AlI3* → AlI2* + I* on Al/Ni-terminated NiAl(110) with 3.7 (Cp) per nm² already adsorbed, 1.64 nm² cell by RPBE//rev-vdW-DF2 (remark: an adsorbed state may be short-lived; it may split as it lands; the barrier may be too high, as the path starts above the reactants' lowest state; the saddle has no imaginary mode on a rigid slab) -> intrinsic activation energy of the surface step, from the adsorbed reactant 1.85 eV
hexagonal La2O3, hafnium–zirconium complex (Hf_La–Zr_La), charge +1, spin 1/2, about Cs symmetry, nucleus: La with 7 O at 2.39 to 2.65 Å, 4.0 Å from the atom with the most spin, mean of 2 alike by HSE06 (remark: this charge is never the stable one; the isotropic part lacks core polarization) -> isotropic part of the ¹³⁹La hyperfine tensor 19.3 MHz, ¹³⁹La dipolar hyperfine term A_dip (A∥ = A_iso + 2A_dip) 0.49 MHz
Si3H8(ads) → SiH3SiH2(ads) + SiH3(ads) on TaSi2(10-12) (Si termination, Br precoverage 7.9 nm⁻²), 1.53 nm² cell by harmonic transition-state theory on optB88-vdW//rev-vdW-DF2 (remark: the same calculation in rev-vdW-DF2 missed its lab check on clean surfaces' barriers; the surface itself rearranges; an adsorbed state may be short-lived; the layer has a lower arrangement that the search missed; the layer rearranges into a higher form than its reference, and a lower one may exist; may include a further rebuilding of the surface; only an estimate, as no saddle converged) -> base-10 logarithm of the per-site reverse rate constant in s⁻¹ at 300 °C and unit coverages 2.4
amorphous In-Ga-Zn oxide (In:Ga:Zn = 3:1:2), Ga atom (bonded to 4 O; 3.65 Å from the defect) at an O vacancy holding two H (charge 0; as two H on metals; the missing O was bonded to 1 In and 2 Zn; nearest metals Zn at 2.0 Å, In at 2.0 Å, Zn at 2.3 Å, In at 3.2 Å and Ga at 3.5 Å) by r2SCAN (remark: such values missed their lab check; a learned potential made the glass) -> nuclear quadrupole coupling constant C_Q of ⁷¹Ga 13.4 MHz, quadrupolar asymmetry 0.65
AlN, titanium–zinc complex (Ti_Al–Zn_Al), charge +1, spin 1/2, about Cs symmetry, nucleus: Ti with 4 N at 1.89 to 1.93 Å, part of the defect, 4.95 Å from the atom with the most spin by PBEsol on HSE06 geometries -> net spin within the atom's Voronoi cell 0.003 electrons
initially clean, unterminated 4H-SiC(11-20) after adsorbing 0.9 nm⁻² of O, 1.07 nm² cell by r2SCAN+rVV10 (remark: a rebuilt layer, which a real surface needn't reach; from a provisional projection; this coverage is unstable against its neighbours, or a lower structure was missed) -> average O–Si ICOHP of added O bonded to 2 Si -8.42 eV, ICOBI bond index of the O–Si bonds, averaged over added O with Si coordination number 2 0.72
ferroelectric LiNbO3 in No. 161, sodium substitutional on lithium (Na_Li) by DD-RSH-CAM (remark: a charge may not be stable) -> transition level ε(0/-) measured down from the CBM 0.56 eV
the reaction AlH2(Me-amd)* → AlH(Me-amd)* + H* on Al/Cu-terminated η2-CuAl(001) (axes b < c < a), Me-amd: N,N'-dimethylacetamidinate by harmonic transition-state theory on RPBE//rev-vdW-DF2 (remark: the barrier may be too low, as DFT didn't follow the whole path) -> log10(kf/s⁻¹) at 200 °C 7.9, log10(kf/s⁻¹) at 300 °C 8.8, log10(kf/s⁻¹) at 400 °C 9.5, base-10 logarithm of the per-site reverse rate constant in s⁻¹ at 300 °C and unit coverages 6.0, log10 of the reactive sticking coefficient at 300 °C -6.0